Calculated properties

HSE06+SOC gives Rb2MnCl6 in Fm-3m (AFM ↑↑↓↓) a maximum spin magnetic moment on a single atom of 3.259 μB and a maximum absolute m_orb over all atomic sites of 0.003 μB. rMGGAC predicts that AlGaWO6 in P-31c (remark: doubtful) has an average electron effective mass of 2.00 m₀. PBEsol gives MnPtPdNi5 in P4/mmm a mean density of states in a window of roughly ±0.2 eV centred on EF of 1.475 states/eV per atom, a spin polarization near EF of -23.85 %, a maximum spin magnetic moment on a single atom of 3.107 μB and an orbital magnetic moment of the most magnetic element of 0.006 μB. r2SCAN gives Pd3S in Cmcm a cell volume per atom of 15.8 A^3/atom. HSE06 predicts that ZrMo2SiC4 in P3m1 (ε_biax = +1% in the (11-20) plane, all other strains zero) has a calculated band-gap energy of 0.00 eV. PBEsol+DMFT predicts that MgNi4Ga3 in R-3m has a largest long-lived d-shell local moment in the paramagnetic state of 0.052 μB, a largest equal-time local magnetic moment of any d shell of 0.962 μB and a mass enhancement m*/m of 1.228. PET-MAD-S 1.6 (machine-learned potential) predicts that Cu2CdSiS2Se2 in C2 has an enthalpy of formation of -0.57 eV atom⁻¹. B3PW91 predicts that Ga2AlB2As5 in Cm (under biaxial strain of +1% in the (010) plane) has a calculated band-gap energy of 1.56 eV. r2SCAN predicts that Fe2Rh5Ni in I4/mmm (remark: doubtful) has a calculated band-gap energy of 0.00 eV. r2SCAN gives Ti2Nb4Mo8AlAg in C2/m (+1.6% [100] uniaxial strain) a mean density of states in a window of roughly ±0.4 eV centred on EF of 0.949 states/eV per atom, a strain energy of 2.606 meV per atom and a uniaxial stress σ (positive in tension) of 3.272 GPa. r2SCAN predicts that HfTaGaC in P-3m1 has a lattice constant a of 3.193 angstrom, a c lattice constant of 13.71 angstrom, a density of 12.10 g/cc and a mean NN distance of 2.371 angstrom. r2SCAN gives ordered Sc3Te0.5Se0.5 in Amm2 a mean density of states in a window of roughly ±0.2 eV centred on EF of 1.063 states/eV per atom.